{"formula": "gas-phase ion-pair formation e⁻ + TaCl5(SMe2) → TaCl4(SMe2)⁺ + Cl⁻ + e⁻", "xc": "ωB97M-V//ωB97X-D3(BJ)", "remark": "not checked against measurements", "thermochemical threshold energy at 0 K [eV]": 6.68}
{"formula": "BH₂OC(CH₃)(CHC(CH₃)(O)) on Mo(111)", "xc": "optB88-vdW//rev-vdW-DF2", "remark": "the same calculation in rev-vdW-DF2 missed its lab check on binding energies", "harmonic free energy of adsorption at 10 Pa (200 °C) [eV]": -1.56, "harmonic free energy of adsorption at 10 Pa (300 °C) [eV]": -1.26, "harmonic free energy of adsorption at 10 Pa (400 °C) [eV]": -0.96}